Calculated properties

Calculations on triclinic LiNaAs₂S₄ in P1 with r²SCAN+rVV10 yield a volume of 21.2 Å³/atom.

With r²SCAN+U, we obtain for KCu2Mg2V3O12 in C2/c a calculated minimum vertical gap between the valence and conduction bands of 1.95 eV.

Calculations on the (10-13) surface plane of trigonal Pr₂N in P-3m1 with r²SCAN (remark: perhaps lowered by a distortion) yield a surface energy γ of 0.95 J/m^2.

Calculations on Sn2SeBr2 in R-3m with HSE06 with spin-orbit coupling yield a calculated band gap of 1.16 eV.

Calculations on rhombohedral Bi₂Sb₂S₃ in R-3m with r²SCAN+rVV10 (remark: without scattering by electrons) yield an aa component of the lattice thermal conductivity tensor at 300 K (BTE with r2SCAN force constants) of 3.31 W/m·K, a lattice contribution to the thermal conductivity along b at 300 K (Boltzmann transport, r2SCAN meta-GGA) of 3.31 W/m·K, a κph ∥ c (300 K, BTE, r2SCAN) of 0.51 W/m·K, a r2SCAN-BTE orientationally averaged lattice thermal conductivity at 300 K in the isotopically pure limit of 2.39 W/m·K and a phonon thermal conductivity κph in the direction where it is highest, from the Boltzmann equation with r2SCAN at 300 K of 3.31 W/m·K.

Calculations on the (02-21) surface plane of rhombohedral Ni₉MgLa₂ in R3m with r²SCAN yield a surface energy γ of 1.62 J/m^2.

Calculations on tetragonal Ir₄Sc₅Si₁₀ in P4/mbm with r²SCAN yield a bulk modulus B0 of 153 GPa.

Calculations on orthorhombic InMg₂N in Cmcm with r²SCAN yield a magnetic moment per atom of 0.00 μB per atom.

With r²SCAN, we obtain for tetragonal Cu₂PS₄ in I-42m a magnetic moment per atom of 0.12 μB per atom.

Calculations on monoclinic Al₂GaN₃ in Cm with HSE yield an assured hole density-of-states effective mass (HSE06) of 2.63 m₀.

Calculations on Y10In3Bi3 in P-62m with GGA-PBEsol yield a shear modulus of 41 GPa and a Young's modulus (Y) of 100 GPa.

With r²SCAN, we obtain for schafarzikite-type NiSb₂O₄ a magnetic moment per atom of 0.00 μB per atom.